{"formula": "reaction Ir(C2H4)2(acac)(g) + 21/4 O2(g) → Ir(s) + 2 C2H4(g) + 4 CO2(g) + CO(g) + 7/2 H2O(g)", "case": "acac: acetylacetonate", "xc": "optB88-vdW//rev-vdW-DF2", "remark": "this method missed its lab check, putting depositions too far uphill", "electronic reaction energy ΔE_r [eV]": -20.54, "thermodynamic driving force as ΔG of reaction at 200 °C, each gas at 1 bar [eV]": -23.59, "thermodynamic driving force as ΔG of reaction at 300 °C, each gas at 1 bar [eV]": -24.21, "thermodynamic driving force as ΔG of reaction at 400 °C, each gas at 1 bar [eV]": -24.82}
{"formula": "reaction 5 Ni(Me-amd)2(g) + 7/2 Al(CH3)3(g) → Ni5Al3(s) + 1/2 Al(Me-amd)(CH3)2(g) + 19/2 CH3CHNCH3(g) + 19/2 HCN(g) + 19/2 CH4(g)", "case": "Me-amd: N,N'-dimethylacetamidinate", "xc": "optB88-vdW//rev-vdW-DF2", "remark": "this method missed its lab check, putting depositions too far uphill", "electronic reaction energy ΔE_r [eV]": 1.95, "thermodynamic driving force as ΔG of reaction at 200 °C, each gas at 1 bar [eV]": -12.91, "thermodynamic driving force as ΔG of reaction at 300 °C, each gas at 1 bar [eV]": -15.70, "thermodynamic driving force as ΔG of reaction at 400 °C, each gas at 1 bar [eV]": -18.45}
{"formula": "reaction Pt(CH3)2(CO)2(g) → Pt(s) + 1/3 C2H2(g) + 2 CO(g) + 4/3 CH4(g)", "xc": "optB88-vdW//rev-vdW-DF2", "remark": "this method missed its lab check, putting depositions too far uphill", "electronic reaction energy ΔE_r [eV]": 0.67, "thermodynamic driving force as ΔG of reaction at 200 °C, each gas at 1 bar [eV]": -1.07, "thermodynamic driving force as ΔG of reaction at 300 °C, each gas at 1 bar [eV]": -1.40, "thermodynamic driving force as ΔG of reaction at 400 °C, each gas at 1 bar [eV]": -1.72}
{"formula": "reaction Ti(N(CH3)2)2Cl2(g) + 3 SiH3Cl(g) → TiSi2(s) + 2 CH3NCH2(g) + SiCl2(g) + 4 H2(g) + 3 HCl(g)", "xc": "RPBE//rev-vdW-DF2", "remark": "this method missed its lab check, putting depositions too far uphill", "electronic reaction energy ΔE_r [eV]": 6.00, "thermodynamic driving force as ΔG of reaction at 200 °C, each gas at 1 bar [eV]": 1.92, "thermodynamic driving force as ΔG of reaction at 300 °C, each gas at 1 bar [eV]": 1.19, "thermodynamic driving force as ΔG of reaction at 400 °C, each gas at 1 bar [eV]": 0.45}
{"formula": "the reaction HfCl4(g) + 6 SiH2I2(g) → HfSi(s) + 3 SiI4(g) + 2 SiCl2(g) + 6 H2(g)", "xc": "optB88-vdW//rev-vdW-DF2", "remark": "this method missed its lab check, putting depositions too far uphill", "electronic reaction energy ΔE_r [eV]": 3.67, "thermodynamic driving force as ΔG of reaction at 200 °C, each gas at 1 bar [eV]": 1.65, "thermodynamic driving force as ΔG of reaction at 300 °C, each gas at 1 bar [eV]": 1.29, "thermodynamic driving force as ΔG of reaction at 400 °C, each gas at 1 bar [eV]": 0.91}
{"formula": "reaction 5 Ti(N(CH3)2)2Cl2(g) + 13 SiH3CH3(g) → Ti5Si3(s) + 10 CH3NCH2(g) + 10 SiH3Cl(g) + 3 H2(g) + 13 CH4(g)", "xc": "optB88-vdW//rev-vdW-DF2", "remark": "this method missed its lab check, putting depositions too far uphill", "electronic reaction energy ΔE_r [eV]": 14.50, "thermodynamic driving force as ΔG of reaction at 200 °C, each gas at 1 bar [eV]": 2.66, "thermodynamic driving force as ΔG of reaction at 300 °C, each gas at 1 bar [eV]": 0.44, "thermodynamic driving force as ΔG of reaction at 400 °C, each gas at 1 bar [eV]": -1.77}
{"formula": "reaction Cu(hfac)(vtms)(g) + 8 O3(g) + 5/2 H2(g) → Cu(s) + vtms(g) + 5 CO2(g) + 8 O2(g) + 6 HF(g)", "case": "hfac: hexafluoroacetylacetonate, vtms: vinyltrimethylsilane, SiC5H12", "xc": "rev-vdW-DF2", "remark": "this method missed its lab check, putting depositions too far uphill", "electronic reaction energy ΔE_r [eV]": -29.77, "thermodynamic driving force as ΔG of reaction at 200 °C, each gas at 1 bar [eV]": -35.69, "thermodynamic driving force as ΔG of reaction at 300 °C, each gas at 1 bar [eV]": -36.98, "thermodynamic driving force as ΔG of reaction at 400 °C, each gas at 1 bar [eV]": -38.25}
{"formula": "reaction 3 Hf(N(CH3)2)3Cp(g) + 3 N2H4(g) → Hf3N4(s) + 3 CpH(g) + 9/2 C2H4(g) + 9 HCN(g) + 15 H2(g) + 2 NH3(g)", "xc": "r2SCAN+rVV10//rev-vdW-DF2", "remark": "this method missed its lab check, putting depositions too far uphill", "electronic reaction energy ΔE_r [eV]": 17.88, "thermodynamic driving force as ΔG of reaction at 200 °C, each gas at 1 bar [eV]": -4.59, "thermodynamic driving force as ΔG of reaction at 300 °C, each gas at 1 bar [eV]": -8.35, "thermodynamic driving force as ΔG of reaction at 400 °C, each gas at 1 bar [eV]": -12.13}
{"formula": "reaction WCl5(g) + 5/2 HCHO(g) → W(s) + 5/2 CO(g) + 5 HCl(g)", "xc": "RPBE//rev-vdW-DF2", "remark": "this method missed its lab check, putting depositions too far uphill", "electronic reaction energy ΔE_r [eV]": 1.41, "thermodynamic driving force as ΔG of reaction at 200 °C, each gas at 1 bar [eV]": -1.51, "thermodynamic driving force as ΔG of reaction at 300 °C, each gas at 1 bar [eV]": -2.03, "thermodynamic driving force as ΔG of reaction at 400 °C, each gas at 1 bar [eV]": -2.55}
{"formula": "reaction 7 AlH3(N(CH3)3)(g) + 3 [CuCl]3(g) → Cu9Al4(s) + 3 AlCl3(g) + 7 N(CH3)3(g) + 21/2 H2(g)", "xc": "r2SCAN+rVV10//rev-vdW-DF2", "remark": "this method missed its lab check, putting depositions too far uphill", "electronic reaction energy ΔE_r [eV]": -15.20, "thermodynamic driving force as ΔG of reaction at 200 °C, each gas at 1 bar [eV]": -21.14, "thermodynamic driving force as ΔG of reaction at 300 °C, each gas at 1 bar [eV]": -22.29, "thermodynamic driving force as ΔG of reaction at 400 °C, each gas at 1 bar [eV]": -23.46}
{"formula": "reaction Ti(N(CH3)2)2Cl2(g) + 2 (CH3)2NNH2(g) → TiN(s) + 4 CH3NCH2(g) + 2 H2(g) + 1/6 N2(g) + 2 HCl(g) + 2/3 NH3(g)", "xc": "optB88-vdW//rev-vdW-DF2", "remark": "this method missed its lab check, putting depositions too far uphill", "electronic reaction energy ΔE_r [eV]": 2.87, "thermodynamic driving force as ΔG of reaction at 200 °C, each gas at 1 bar [eV]": -1.93, "thermodynamic driving force as ΔG of reaction at 300 °C, each gas at 1 bar [eV]": -2.73, "thermodynamic driving force as ΔG of reaction at 400 °C, each gas at 1 bar [eV]": -3.53}
{"formula": "reaction 2 MoCl4(g) + 8/3 (CH3)2NNH2(g) → Mo2N(s) + 8/3 CH3NCH2(g) + 5/6 N2(g) + 8 HCl(g)", "xc": "optB88-vdW//rev-vdW-DF2", "remark": "this method missed its lab check, putting depositions too far uphill", "electronic reaction energy ΔE_r [eV]": 1.66, "thermodynamic driving force as ΔG of reaction at 200 °C, each gas at 1 bar [eV]": -3.75, "thermodynamic driving force as ΔG of reaction at 300 °C, each gas at 1 bar [eV]": -4.66, "thermodynamic driving force as ΔG of reaction at 400 °C, each gas at 1 bar [eV]": -5.58}